Calculated properties

Hf1 Se2 Sn1 Te2 (Pm), freestanding sheet, 2 ML | r²SCAN (remark: doubtful) | work function Φ: 5.6 eV
NiCu, (11-20) film, about 7 Å thick ({110} on the underlying cubic axes), with Pt for the outermost Cu | LDA | work function Φ: 5.4 eV
Al2 Ga2 In1 Sb5 (11-20) surface (R3m), 6.6 Å thick layer | LDA (remark: doubtful) | work function Φ: 4.9 eV
Al7 Ni1 (11-20) surface (P-6m2), 4.2 Å thick layer | GGA-PBE | work function Φ: 4.1 eV